{"compound": "Cd2 Hg1 Se1 Te2", "space_group": "Cmc2_1, orthorhombic", "method": "the study of doping limits (r2SCAN+rVV10, against HSE06's band edges)", "n-type doping limit (E_CBM − E_F) [eV]": -0.32, "E_pin(p-type) − E_VBM [eV]": -0.22, "doping limit (lesser of n-type and p-type) [eV]": -0.32}
{"compound": "Ti4Sb2S11", "space_group": "P-1", "method": "the study of doping limits (r2SCAN+rVV10, against HSE06's band edges)", "n-type doping limit (E_CBM − E_F) [eV]": -0.66}
{"compound": "K2 O4 Zn3", "space_group": "C2/c, monoclinic", "method": "the study of doping limits (r2SCAN, against HSE06's band edges)", "n-type doping limit (E_CBM − E_F) [eV]": -0.36}
{"compound": "As1 Cd2 Ge2 P3", "space_group": "C2, monoclinic", "method": "the study of doping limits (r2SCAN, against HSE06's band edges)", "n-type doping limit (E_CBM − E_F) [eV]": -0.10, "E_pin(p-type) − E_VBM [eV]": -0.09}
{"compound": "Mg2HgTe3", "space_group": "Cc", "method": "the study of doping limits (r2SCAN+rVV10, against HSE06's band edges)", "n-type doping limit (E_CBM − E_F) [eV]": 0.30, "E_pin(p-type) − E_VBM [eV]": 0.25}
{"compound": "Cs2SnO3", "space_group": "Cmcm", "method": "the study of doping limits (r2SCAN, against HSE06's band edges)", "n-type doping limit (E_CBM − E_F) [eV]": 0.20}
{"compound": "Ru4 Se7 Te1", "space_group": "P2_1, monoclinic", "method": "the study of doping limits (r2SCAN+rVV10, against HSE06's band edges)", "n-type doping limit (E_CBM − E_F) [eV]": -1.23, "E_pin(p-type) − E_VBM [eV]": -0.29}
{"compound": "Ga2 Ge1 Se2 Si1", "space_group": "R3m, rhombohedral", "method": "the study of doping limits (r2SCAN+rVV10, against HSE06's band edges)", "n-type doping limit (E_CBM − E_F) [eV]": -0.03, "E_pin(p-type) − E_VBM [eV]": -0.75}
{"compound": "Al6 Cd4 O13", "space_group": "R-3, rhombohedral", "method": "the study of doping limits (r2SCAN, against HSE06's band edges)", "n-type doping limit (E_CBM − E_F) [eV]": 0.38, "E_pin(p-type) − E_VBM [eV]": 1.53}
{"compound": "Ga1 Hg1 Sb1 Te1", "space_group": "R3m, rhombohedral", "method": "the study of doping limits (r2SCAN+rVV10, against HSE06's band edges)", "n-type doping limit (E_CBM − E_F) [eV]": -0.34, "E_pin(p-type) − E_VBM [eV]": 0.17, "doping limit (lesser of n-type and p-type) [eV]": -0.34}
{"compound": "O8 W3 Zn3", "space_group": "P2_13, cubic", "method": "the study of doping limits (r2SCAN, against HSE06's band edges)", "n-type doping limit (E_CBM − E_F) [eV]": 0.80, "E_pin(p-type) − E_VBM [eV]": -1.11}
{"compound": "As1 B3 P2", "space_group": "Cc, monoclinic", "method": "the study of doping limits (r2SCAN+rVV10, against HSE06's band edges)", "n-type doping limit (E_CBM − E_F) [eV]": -0.42, "E_pin(p-type) − E_VBM [eV]": -0.89}